formula; space group; case; theory; remark; result
cubic AuAl2 (purple plague); Fm-3m, #225; interstitial phosphorus atom (P(i)), most stable, P-for-Au kick-out, P surrounded by 8 Al, host Au relaxed off lattice sites, reservoir P2(g); PBEsol on rescaled r2SCAN geometries; "not checked against measurements; the lowest interstitial has a host atom off its site, which may take a high barrier to reach; in the undisturbed crystal it would dissolve less, bind to vacancies more strongly and perhaps move faster"; "solution energy (without zero-point energy) 0.43 eV; solution energy (with zero-point energy from r2SCAN) 0.44 eV"
amorphous In-Ga oxide (In:Ga = 2:1); -; "O atom (neighbours In at 2.10 Å (which has 5 O), In at 2.11 Å (6 O), In at 2.15 Å (6 O); 3.66 Å from the defect) at interstitial H (charge -1; as H on metal; nearest metals Ga at 1.7 Å, In at 1.9 Å, In at 2.9 Å, In at 3.2 Å and Ga at 3.6 Å)"; r2SCAN meta-GGA; "such values missed their lab check; a learned potential made the glass; usually not the lowest form at this charge"; "quadrupole coupling C_Q of ¹⁷O 4.72 MHz; field-gradient asymmetry η 0.26"
clean TiN(100) surface after uptake of 8.4 S atoms/nm²; -; in-plane supercell area: 0.71 nm2; r2SCAN+rVV10; "a rebuilt layer, which a real surface needn't reach; from a provisional projection; the slab may be too thin"; "mean S-Ti ICOHP (added S bonded to 3 Ti) -3.13 eV; mean S-Ti bond order ICOBI (added S bonded to 3 Ti) 0.67"
beta-silicon nitride; -; pair made of carbon incorporated on the silicon sublattice and hafnium incorporated on the silicon sublattice (CSi–HfSi), net spin moment: 1 μB for charge +1, 0 μB for charge 0, metastable defect configuration for charge +1; HSE06 hybrid DFT; -; "transition level above valence band (+1/0) 0.18 eV; transition level below conduction band (+1/0) 5.59 eV"
a bilayer of ZrSSe (Se-Zr-S from the bottom) on HfSe2 with its upper layer shifted 7/12 of the cell's long diagonal from AbC CaB stacking; -; sites lettered from the bottom, anions in capitals, strained to a common lattice, AbC AbC is at 1/3; r2SCAN+rVV10; not checked against measurements; "energy relative to AbC AbC stacking 28.23 meV per unit cell; interlayer spacing between the facing atomic planes 3.283 Å; electrostatic potential step (vacuum above minus below) 51.4 mV"
alpha-quartz GeO2; P3121; P on Ge's site next to Y on Ge's site, charge 0, C1 symmetry; HSE06 at r2SCAN's lattice; -; mean distance from P to 2 O neighbours (for the defect's P) 1.513 Å
Cu2O(111), initially unterminated, after 0.8 O/nm² were exchanged for 2 Cl each; -; in-plane supercell area: 1.24 nm2; r2SCAN+rVV10; "a rebuilt layer, which a real surface needn't reach; its electronic state is in doubt"; shift of the vacuum level from the unmodified surface (against the potential deep in the slab) 0.27 eV
GaN (gallium nitride); -; pair made of calcium incorporated on the gallium sublattice and calcium incorporated on the gallium sublattice (CaGa–CaGa), charge -1, spin 1/2, about Cs symmetry, nucleus: Ca with 4 N at 2.20 to 2.24 Å, part of the defect, 2.24 Å from the atom with the most spin; PBEsol on HSE06 geometries; the isotropic part lacks core polarization; "isotropic ⁴³Ca hyperfine coupling a 2.71 MHz; axial ⁴³Ca hyperfine coupling b (A∥ = a + 2b) -5.43 MHz"